Simulation summary

r2SCAN+rVV10 predicts that the (0001) surface plane of ilmenite-type TlSbO3 has an ionization potential (semilocal DFT) of 5.30 eV and a semi-local DFT electron affinity (EA) of 2.55 eV. r2SCAN+rVV10 gives Pt5GaP (P4/mmm) a cell volume per atom of 14.9 Å³/atom.